Simulation summary

AlAs0.5625Sb0.4375/GaAs0.625Sb0.375 on AlAs0.5625Sb0.4375(001); HSE06+SOC; conduction band offset (GaAs₀.₆₂₅Sb₀.₃₇₅ relative to AlAs₀.₅₆₂₅Sb₀.₄₃₇₅) -0.428 eV; valence band offset (AlAs₀.₅₆₂₅Sb₀.₄₃₇₅ relative to GaAs₀.₆₂₅Sb₀.₃₇₅) -0.486 eV; calculated band gap of AlAs₀.₅₆₂₅Sb₀.₄₃₇₅ 1.554 eV; calculated band gap of GaAs₀.₆₂₅Sb₀.₃₇₅ 0.639 eV
film of CuAlSe₂ (101) on Cu₃TaTe₄ (110); r²SCAN+rVV10 with HSE06 band edges; valence band offset (CuAlSe₂ relative to Cu₃TaTe₄) -0.24 eV; conduction band offset (CuAlSe₂ relative to Cu₃TaTe₄) 0.43 eV
PbZrO3/SrHf0.75Ti0.25O3 on PrScO3(001); a dielectric-dependent hybrid+SOC (remark: this method failed a lab check: barrier for electrons); conduction band offset (SrHf₀.₇₅Ti₀.₂₅O₃ relative to PbZrO₃) 0.358 eV
Al (100)/1L-SnSe junction; r²SCAN+rVV10 with HSE06 band edges (remark: this method failed a lab check: a barrier's change between two contacts, against spectra); n-type SBH 0.706 eV; p-type SBH 0.839 eV
Nb (110)/HfS₃ (001) interface; r²SCAN+rVV10; shortest interfacial contact distance 2.35 Å; interfacial dipole shift -0.02 eV
TiAl (101)/matlockite-structured BiOCl (001) interface; r²SCAN+rVV10 (remark: this method failed its lab check); work of separation 0.44 J m⁻²; work of adhesion Wad (at most 2γ_metal) 0.44 J m⁻²; equilibrium contact angle 142 °
film of AlSb (110) on GdTaO₄ (010); r²SCAN+rVV10 with HSE06 band edges (remark: 4f levels left out); valence band offset (AlSb relative to GdTaO₄) 4.37 eV; conduction band offset (AlSb relative to GdTaO₄) 0.32 eV
Gd/AlSb (110) Schottky junction; r²SCAN with HSE06 band edges (remark: this method failed a lab check: a barrier's change between two contacts on one III–V crystal; this method failed a lab check: a barrier's change between two nitrides or other such compounds on Si or Ge; 4f levels left out); n-type SBH 0.79 eV; p-type SBH 0.79 eV
β-Al0.5Ga1.5O3/β-Al1.25Ga0.75O3 on β-Al1.25Ga0.75O3(010); a dielectric-dependent hybrid+SOC; conduction band offset (β-Al₁.₂₅Ga₀.₇₅O₃ relative to β-Al₀.₅Ga₁.₅O₃) 0.875 eV; calculated band gap of β-Al₀.₅Ga₁.₅O₃ 5.708 eV; calculated band gap of β-Al₁.₂₅Ga₀.₇₅O₃ 6.737 eV
Ta₂O₅ gate dielectric on 1L-WS₂; dielectric-dependent PBE0 (remark: a learned potential made the glass; this method failed its lab check); calculated Eg (insulator) 5.679 eV
Nb₃Te (110)/Si₃Ge (112) [diamond structure (110)] interface; r²SCAN+rVV10; shortest interfacial contact distance 2.54 Å; interfacial dipole shift -1.58 eV
Pnma Cr3C(010) on P-3m1 La2O3(0001); r²SCAN+rVV10 (remark: this method failed a lab check: work of separation); work of separation 2.53 J m⁻²
RuTa on amorphous HfSiO4; r²SCAN with HSE06 band edges (remark: a learned potential made the glass; doubtful); p-type SBH 4.514 eV
SrZnF₄ (112)/PbCl₂ (001) interface; r²SCAN+rVV10; work of separation 0.55 J m⁻²; shortest interfacial contact distance 2.48 Å; interfacial dipole shift 0.11 eV
NbSb₂ (20-1)/MoSe₂ (0001) Schottky contact; r²SCAN+rVV10 with HSE06 band edges (remark: this method failed a lab check: a barrier's change between two metals on one substrate); n-type SBH 0.87 eV; p-type SBH 0.53 eV
monolayer WSi2N4 on Bi(0001); r²SCAN+rVV10; rigid work of separation 0.248 J m⁻²; interface distance d 3.544 Å; work function Φ of the contact 3.917 eV; vacuum-level shift ΔE_vac upon sheet adsorption -0.238 eV
tetragonal YSi₂ (001)/As₂Te₃ (100) Schottky contact; r²SCAN+rVV10 with HSE06 band edges (remark: this method failed a lab check: a barrier's change between two metals on one substrate); n-type SBH 0.15 eV; p-type SBH 0.52 eV
AuZn (111)/Au (111) interface; r²SCAN+rVV10; work of separation 2.16 J m⁻²; shortest interfacial contact distance 2.46 Å; Φ(AuZn) − Φ(Au) -0.65 eV
CuMnAs (100)/cubic ZrO₂ (111) Schottky contact; r²SCAN+rVV10 with HSE06 band edges (remark: this method failed a lab check: a barrier's change between two metals on one substrate); n-type SBH 1.49 eV; p-type SBH 3.50 eV
Ba₂ZnSb₂ (110)/Ca₃BN₃ (100) interface; r²SCAN+rVV10; work of separation 0.77 J m⁻²; shortest interfacial contact distance 2.59 Å; interfacial dipole shift 0.73 eV
Y (0001)/1L-SnSe junction; r²SCAN+rVV10 with HSE06 band edges (remark: the sheet didn't stay whole; this method failed a lab check: a barrier's change between two contacts, against spectra); n-type SBH 0.744 eV; p-type SBH 0.802 eV
Rh (111)/Ga₂O₃ (11−20) (corundum type) interface; r²SCAN+rVV10; interface spacing 1.84 Å
P63/mmc Zr(0001) on I-43m Li3NbO4(110); r²SCAN+rVV10 with HSE06 band edges (remark: this method failed a lab check: a barrier's change between two metals on one substrate); n-type SBH 0.58 eV; p-type SBH 4.90 eV
Al₀.₂₅Ga₀.₇₅As/GaAs(001) heterojunction with an interfacial F interstitial, 1.56 x 10^14 cm^-2; hybrid DFT (HSE06); ΔE_seg (GaAs bulk → interface) -0.62 eV; ΔE_seg (Al₀.₂₅Ga₀.₇₅As bulk → interface) -0.03 eV; ΔE for solute transfer (bulk GaAs → bulk Al₀.₂₅Ga₀.₇₅As) -0.59 eV